an O vacancy near the interface of SiO2 on Si0.75Ge0.25(001) strained to Si, 5.7 Å into the amorphous SiO2 from interface 1, total charge 0, reaction: Si-Si + HCl → Si-Cl + H-Si / RPBE + transition-state theory with a kT/h prefactor (remark: one path at one site in one model; an end point may not be fully relaxed; may include a change elsewhere in the stack; more than one step, with one saddle converged; the reactants have a lower arrangement; not checked against measurements) / decadic logarithm of the forward rate constant in 1/s, corrected for zero-point energy, at 125 °C: -5.0 / decadic logarithm of the forward rate constant in 1/s, corrected for zero-point energy, at 400 °C: 2.5
near-interface Si dangling bond with three Si back-bonds at SiO2/Si(001) in model 3, 0.8 Å into the Si from interface 2, total charge 0, reaction: Si• + H2O → Si-OH + H / r2SCAN+rVV10 + transition-state theory with a kT/h prefactor (remark: one path at one site in one model; the bonds that change differ from those named; the released atom ends up bonded, not free; an end point may not be fully relaxed; the reactants have a lower arrangement; not checked against measurements) / decadic logarithm of the forward rate constant in 1/s, corrected for zero-point energy, at 125 °C: 4.5 / decadic logarithm of the forward rate constant in 1/s, corrected for zero-point energy, at 400 °C: 8.2
an As dangling bond (backed by one Al, one Ga and one In) near the interface of Al2O3 on As-terminated In0.5Ga0.5As(001), 1.0 Å into the In0.5Ga0.5As from interface 2, the lower As-terminated (001) face of In0.5Ga0.5As against Al2O3, total charge -1, reaction: As-H → bare As + H in a nearby bond / r2SCAN + transition-state theory with a kT/h prefactor (remark: one path at one site in one model; the bonds that change differ from those named; not checked against measurements) / decadic logarithm of the forward rate constant in 1/s, corrected for zero-point energy, at 125 °C: 2.5 / decadic logarithm of the forward rate constant in 1/s, corrected for zero-point energy, at 400 °C: 7.0 / zero-point-corrected log10 of the reverse reaction rate in s⁻¹ at 125 °C: 3.2 / zero-point-corrected log10 of the reverse reaction rate in s⁻¹ at 400 °C: 7.4
Ga DB backed by three N atoms near the interface of SiO2 with the polar faces of GaN, 0.7 Å into the GaN from interface 1, the Ga face, (0001), of GaN against SiO2, total charge 0, reaction: among the atoms of Ga-H + H′2, a step that breaks Ga-O, Ga-H and H-H and forms Ga-H and H-H / r2SCAN+rVV10 + transition-state theory with a kT/h prefactor (remark: one path at one site in one model; a more direct path may be much lower; not checked against measurements) / decadic logarithm of the forward rate constant in 1/s, corrected for zero-point energy, at 125 °C: 2.0 / decadic logarithm of the forward rate constant in 1/s, corrected for zero-point energy, at 400 °C: 6.7
near-interface Ge dangling bond (back bonds: 2 Ge, 1 O) in Al2O3 on Ge(001), 0.9 Å into the Ge from interface 1, the upper (001) face of Ge against Al2O3, total charge -1, reaction: Ge-H + H in a bond of the channel → bare Ge + H2 / HISS + transition-state theory with a kT/h prefactor (remark: one path at one site in one model; the reactants have a lower arrangement; not checked against measurements) / decadic logarithm of the forward rate constant in 1/s, corrected for zero-point energy, at 125 °C: 4.9 / decadic logarithm of the forward rate constant in 1/s, corrected for zero-point energy, at 400 °C: 8.4
As dangling bond (back-bonded to two Ga and one Al) near the Al2O3/As-terminated GaAs(001) interface, 1.0 Å into the GaAs from interface 2, the lower As-terminated (001) face of GaAs against Al2O3, total charge 0, reaction: As-H + H2O → As-OH + H2 / r2SCAN+rVV10 + transition-state theory with a kT/h prefactor (remark: one path at one site in one model; more than one step, with one saddle converged; not checked against measurements) / decadic logarithm of the forward rate constant in 1/s, corrected for zero-point energy, at 125 °C: -20.8 / decadic logarithm of the forward rate constant in 1/s, corrected for zero-point energy, at 400 °C: -6.8 / zero-point-corrected log10 of the reverse reaction rate in s⁻¹ at 125 °C: -24.2 / zero-point-corrected log10 of the reverse reaction rate in s⁻¹ at 400 °C: -8.8
near-interface Si dangling bond with one Ge and two Si back-bonds under HfO2/SiO2 on Si-strained Si0.5Ge0.5(001), 0.6 Å into the Si0.5Ge0.5 from interface 4, the lower (001) face of Si0.5Ge0.5 against SiO2, total charge +1, reaction: Si-H + H in a bond of the channel → bare Si + H2 / HISS + transition-state theory with a kT/h prefactor (remark: one path at one site in one model; the same calculation in HSE06 missed its lab check) / decadic logarithm of the forward rate constant in 1/s, corrected for zero-point energy, at 125 °C: 3.0 / decadic logarithm of the forward rate constant in 1/s, corrected for zero-point energy, at 400 °C: 7.3 / zero-point-corrected log10 of the reverse reaction rate in s⁻¹ at 125 °C: 9.0 / zero-point-corrected log10 of the reverse reaction rate in s⁻¹ at 400 °C: 10.8
normal Si-O bond near the amorphous HfO2/amorphous SiO2 interface (model 2), 0.7 Å into the amorphous SiO2 from interface 1, total charge 0, reaction: Si-O + H2 → Si-H + H-O / HISS + transition-state theory with a kT/h prefactor (remark: one path at one site in one model; not checked against measurements) / decadic logarithm of the forward rate constant in 1/s, corrected for zero-point energy, at 125 °C: -24.0 / decadic logarithm of the forward rate constant in 1/s, corrected for zero-point energy, at 400 °C: -8.7 / zero-point-corrected log10 of the reverse reaction rate in s⁻¹ at 125 °C: 4.9 / zero-point-corrected log10 of the reverse reaction rate in s⁻¹ at 400 °C: 8.4
N vacancy near the interface of pseudomorphic Al0.25Ga0.75N on GaN(0001), 1.6 Å into the GaN from interface 1, the Ga face, (0001), of GaN against Al0.25Ga0.75N, total charge +2, reaction: H in the N vacancy → the vacancy + H on a nearby anion / HSE06 + transition-state theory with a kT/h prefactor (remark: one path at one site in one model; an end point may not be fully relaxed; not checked against measurements) / decadic logarithm of the forward rate constant in 1/s, corrected for zero-point energy, at 125 °C: -16.9 / decadic logarithm of the forward rate constant in 1/s, corrected for zero-point energy, at 400 °C: -4.5 / zero-point-corrected log10 of the reverse reaction rate in s⁻¹ at 125 °C: 2.4 / zero-point-corrected log10 of the reverse reaction rate in s⁻¹ at 400 °C: 6.9
a Si dangling bond (backed by two Si and one O) near the interface of HfSiO4 on Si(001), 0.7 Å into the Si from interface 1, the upper (001) face of Si against HfSiO4, total charge 0, reaction: Si• + HF → Si-F + H / r2SCAN + transition-state theory with a kT/h prefactor (remark: one path at one site in one model; the released atom ends up bonded, not free; not checked against measurements) / decadic logarithm of the forward rate constant in 1/s, corrected for zero-point energy, at 125 °C: 2.3 / decadic logarithm of the forward rate constant in 1/s, corrected for zero-point energy, at 400 °C: 6.9 / zero-point-corrected log10 of the reverse reaction rate in s⁻¹ at 125 °C: -10.0 / zero-point-corrected log10 of the reverse reaction rate in s⁻¹ at 400 °C: -0.4
Si dangling bond with three Si back-bonds in the near-interface region of Si(001) covered by HfO2, 0.6 Å into the Si from interface 1, the upper (001) face of Si against HfO2, total charge 0, reaction: Si-H → bare Si + H on a nearby anion / RPBE + transition-state theory with a kT/h prefactor (remark: one path at one site in one model; the same calculation in HSE06 missed its lab check) / decadic logarithm of the forward rate constant in 1/s, corrected for zero-point energy, at 125 °C: 3.7 / decadic logarithm of the forward rate constant in 1/s, corrected for zero-point energy, at 400 °C: 7.7
threefold-coordinated C atom (Si_3≡C•) near the interface of SiO2 on polar 4H-SiC faces, 0.8 Å into the 4H-SiC from interface 2, the C face, (000-1), of 4H-SiC against SiO2, total charge 0, reaction: C• + H2S → C-SH + H / r2SCAN + transition-state theory with a kT/h prefactor (remark: one path at one site in one model; the bonds that change differ from those named; not checked against measurements) / decadic logarithm of the forward rate constant in 1/s, corrected for zero-point energy, at 125 °C: -13.7 / decadic logarithm of the forward rate constant in 1/s, corrected for zero-point energy, at 400 °C: -2.6